Simulation summary

Crystal	Symmetry	Case	Functional	Remark	Result	observed
chalcopyrite CdSiAs2	I-42d	-	PET-MAD-S 1.6+D3(BJ) (machine-learned potential)	-	volume per atom 23.6 Å³/atom	-
Ni$_{3}$FeSi$_{2}$	Amm2, no. 38	-	DFT (PBE)	-	D(E) averaged from about 0.4 eV below to about 0.4 eV above E$_{F}$ 0.708 states/eV per atom	-
SiGe (100) surface	Ama2, no. 40	hydrogen-terminated film, 3.9 Å thick	r2SCAN meta-GGA	-	CBM depth below vacuum 2.78 eV	-
wurtzite CuCl (10-10) surface	P6$_{3}$mc, no. 186	13.2 Å thick layer	DFT (PBE)	doubtful: the cells may differ in a second way, such as a distortion that only some of them made, so their differences needn't come from the stated change	computed E$_{g}$^dir 1.103 eV	bulk CuCl (F-43m): band gap 3.3 eV